DFT results

According to rev-vdW-DF2, CH<sub>3</sub>CH<sub>2</sub>O adsorbed on Rh(111) precovered with 2.5 Me-amd per nm² (1.57 nm² cell, Me-amd: N,N'-dimethylacetamidinate) has a d(O_ads–Rh_surf), shortest of 2.15 Å, a maximum C-H bond length within the adsorbate of 1.11 Å, a carbon–carbon bond length in the adsorbate of 1.52 Å and a d(C–O) in the adsorbate of 1.43 Å.